Calculated properties

Formula & Space group & System & Functional & Remark & Result & experimental value \\
\hline
InGaAl2O6 & R3 & - & PBE+D3(BJ) & without LO-TO splitting & highest Γ-point phonon frequency 690 1/cm & - \\
Ta2WMoP4 & Pm & - & PET-OMat-S (machine-learned potential) & - & volume per atom 15.5 A^3/atom & - \\
In$_2$GaN$_3$ & I$\bar{4}$m2, tetragonal & - & PBE+D3(BJ) & - & elastic stiffness constant C$_{44}$ 88.56 GPa; ν$_{VRH}$ 0.309; estimated Vickers hardness (empirical correlation) 9.297 GPa; v$_L$ (polycrystal) 5.835 km s⁻¹; v$_t$ (polycrystal) 3.065 km s⁻¹; elastic Debye temperature θ$_D$ 419.3 K & - \\
Ag (metallic silver) & I4/mmm, tetragonal & - & PBE & - & lattice parameter a 3.392 Å; c 3.122 Å; ρ$_{calc}$ 9.973 g/cm3; average nearest-neighbour interatomic distance 2.862 Å & Ag (phase not stated): density 10.5 g/cm³ (293 K, cubic) \\
InAl$_3$N$_4$ & Pm, monoclinic & (001) plane strained biaxially by +3% & PBE & - & volume per atom 12.4 A^3/atom & - \\
Pt$_3$PdGe$_2$Si$_2$ & Pm, monoclinic & under an applied pressure of 2 GPa & PBEsol & - & density of states N(E) averaged over approximately E$_F$ ± 0.2 eV 0.261 states/eV per atom & - \\
In$_2$O$_2$Te & I4/mmm, tetragonal & - & SevenNet-l3i5 (machine-learned potential) & - & formation energy -0.97 eV/atom & - \\
CdTiO$_2$Se & P4/mmm, tetragonal & - & optB86b-vdW & - & density of states N(E) averaged over approximately E$_F$ ± 0.2 eV 0.162 states/eV per atom & - \\